Computed values

amorphous InGaZnO4 (cooled at 270 K/ps), O atom (bonded to 3 In and 1 Zn; 2.53 Å from the defect) at an O vacancy holding two H (charge 0; as two H on metals; the missing O was bonded to 2 In and 1 Ga; nearest metals Ga at 1.8 Å, In at 2.3 Å, Zn at 2.8 Å, In at 2.9 Å and Zn at 3.5 Å) | LAK on r2SCAN geometries (remark: such values missed their lab check; a learned potential made the glass; includes a lasting rearrangement of the glass) | ¹⁷O QCC (C_Q) -2.16 MHz